Calculated properties

r2SCAN meta-GGA predicts that a neutral Mn vacancy in YMn2SiN [Cmcm] (Mn-rich) has a formation energy without structural relaxation of 2.33 eV and a change in total magnetic moment of 4 Bohr magnetons.
r2SCAN meta-GGA gives the neutral B vacancy in B3Eu4LiN6 [Im-3m] (under boron-rich conditions) a formation energy without structural relaxation of 5.09 eV and a change in total magnetic moment of -3 Bohr magnetons.
r²SCAN+rVV10 gives a neutral Te vacancy in Sb8Te9 [R-3m] (site 6c at 0 0 0.06, Te-rich) a formation energy without structural relaxation of 1.69 eV and a change in total magnetic moment of 0.0 Bohr magnetons.
r2SCAN meta-GGA gives the neutral Cd vacancy in D019 Mg0.25Cd0.75 (under cadmium-rich conditions) a formation energy without structural relaxation of 0.44 eV.
r2SCAN meta-GGA predicts that a neutral O vacancy in infinite-layer SrCuO2 [P4/mmm] (O-rich) has a formation energy without structural relaxation of 3.00 eV and a change in total magnetic moment of 0.0 Bohr magnetons.
r2SCAN meta-GGA gives the neutral Te vacancy in As4Sc5Te [Immm] (under tellurium-rich conditions) a formation energy without structural relaxation of 3.36 eV and a change in total magnetic moment of 0.0 Bohr magnetons.
r2SCAN meta-GGA predicts that a neutral Cu vacancy in YCu2 [Imma] (Cu-rich) has a formation energy without structural relaxation of 1.07 eV and a change in total magnetic moment of 0.0 Bohr magnetons.
r2SCAN meta-GGA gives a neutral K vacancy in KTm2Cu3Se5 [Cmcm] (K-rich) a formation energy without structural relaxation of 2.80 eV.